First-principles data

When a Zn atom (bonded to 5 O; 3.97 Å from the defect) at interstitial H (charge -1; as H on metal; nearest metals Ga at 1.6 Å, Ga at 2.6 Å, In at 2.7 Å, Zn at 2.9 Å and Ga at 3.0 Å) in amorphous form of InGaZnO4 is calculated with HSE06 on r2SCAN geometries (remark: such values missed their lab check; a learned potential made the glass; usually not the lowest form at this charge), the quadrupole coupling C_Q of ⁶⁷Zn is -25.9 MHz.